Simulation summary

| compound | symmetry | method | r2SCAN electronic dielectric constant | experiment |
|---|---|---|---|---|
| zinc-blende CdTe | F-43m | r2SCAN | 7.47 | electronic permittivity = 7.2 (optical dielectric constant) |
| Zn2InAsTe2 | Pmn2_1 | r2SCAN | 9.15 | - |